First-principles data

[DSH+SOC] CsRb5Au2Br4 [C2/m]: theoretical minimum direct band gap = 4.763 eV